Simulation summary

monoclinic HfTi3Se8 (space group C2/m, #12), -0.75% biaxial strain in the (001) plane / DFT-PBEsol / strain energy per atom 0.970 meV per atom / average of the two in-plane principal stresses (tension taken as positive) -0.831 GPa
tetragonal BaZnPb2 (space group I4/mmm, #139), +0.5% uniaxial strain along [110] / MACE-MPA-0 (machine-learned potential) / strain energy per atom 0.074 meV per atom / uniaxial stress (+ tensile, − compressive) 0.152 GPa